DFT results

Compound	Space group	Functional	Result
ZrSi2	Cmcm	r²SCAN	permittivity at 633 nm (ε1) 11; permittivity at 633 nm (ε2) 25
intermetallic ZrPtZn	Cmcm, No. 63	r²SCAN	states at Fermi level with spin-orbit coupling 0.50 per eV per atom; cohesive energy with spin-orbit coupling 4.98 eV/atom